First-principles data

Q: What does DFT-PBEsol give for the point defect Hf_{Zr}× in Hf₂ZrCN₂ [P3m1, No. 156] (simulation box of 24 atoms)?
A: The density of states within about 0.4 eV of the Fermi level is 0.279 states/eV per atom.